1. rhombohedral MgSnCu₃Ag (space group #160): DFT (r2SCAN) lowest optical phonon at the zone centre (negative if imaginary) 30.04 cm⁻¹
2. ScZrCu6 (space group P4/mmm): PET-OMat-S (machine-learned potential) bulk modulus 136 GPa
3. Ta4FeCo (space group I422): DFT (PBEsol) density of states within about 0.2 eV of the Fermi level 1.006 states/eV per atom
4. cubic NaLaRuH₆ (space group #216): hybrid DFT (HSE06) calculated smallest direct gap 3.850 eV, hole mass (harmonic mean over directions) 2.982 m_e
5. Ag3PS4 (space group I-42m): SevenNet-0 (machine-learned potential) elastic constant C44 11.08 GPa, Poisson's ratio (Hill average) 0.415, longitudinal speed of sound in a polycrystal 3.662 km/s, transverse speed of sound in a polycrystal 1.395 km/s, elastic Debye temperature 167.4 K
6. tetragonal HfTi₂InB (space group #123): DFT (r2SCAN) density of states within about 0.2 eV of the Fermi level 0.623 states/eV per atom, Drude plasma energy (mean over directions) 3.231 eV, Drude plasma energy (in the basal plane) 3.180 eV, Drude plasma energy (along c) 3.332 eV, resistivity times mean free path, ρλ (mean over directions) 15.70 10⁻¹⁶ Ω m², resistivity times mean free path, ρλ (in the basal plane) 16.02 10⁻¹⁶ Ω m²
7. rhombohedral MgCdO₂ (space group #160): DFT (r2SCAN) (remark: without LO-TO splitting) highest zone-center phonon frequency 576 cm⁻¹
8. tetragonal RbCuSe (space group #139): hybrid DFT (HSE06) mean electron effective mass 0.46 electron masses
9. CaMgZnAl (space group F-43m), at 1.5 GPa: DFT (r2SCAN) volume 20.4 Å³ per atom
10. tetragonal La₃Zn₂Ga (space group #123), +1.5% biaxial strain in (100), no Poisson relaxation: hybrid DFT (HSE06) calculated band gap 0.00 eV
11. Al4NP2As (space group Pmm2), +1% uniaxial strain along [001], other dimensions held: DFT (PBEsol) (remark: without LO-TO splitting) highest zone-center phonon frequency 512 cm⁻¹
12. orthorhombic Nb₂ZnGa₅ (space group #65): DFT (PBEsol) bulk modulus 139 GPa